## chromium disulfide (CrS2) (space group R3m), sheet, 2 layers
DFT (LDA) results
remark: doubtful
conduction band minimum below the vacuum level: 5.06 eV

## CdHg2SeTe2 (100) (space group Imm2), 4.5 Å film
HISS+SOC results
conduction band minimum below the vacuum level: 3.79 eV

## Bi2Sb4S3Te6 (space group Cm), sheet, 1 layer
rVV10 results
conduction band minimum below the vacuum level: 4.79 eV

## CaGa2SiN4 (100) (space group I-42m), 7.4 Å film
DFT-PBEsol results
conduction band minimum below the vacuum level: 5.18 eV

## SbS2, Te(S) center (next to 1 Sb) in a sheet, 1 in 20
DFT (LDA) results
remark: doubtful: the cells may differ in a second way, such as a distortion that only some of them made, so their differences needn't come from the stated change
conduction band minimum below the vacuum level: 3.75 eV

## K6O2Se (space group P-31m), (11-20) surface, 10.3 Å film
DFT-PBEsol results
conduction band minimum below the vacuum level: 1.25 eV

## CuSnSbSe3 (010) (space group P21/m), 4.0 Å film
DFT-PBEsol results
conduction band minimum below the vacuum level: 4.25 eV

## BiSbSeTe2 (space group R-3m), sheet, 3 layers
rev-vdW-DF2 results
remark: doubtful
conduction band minimum below the vacuum level: 4.78 eV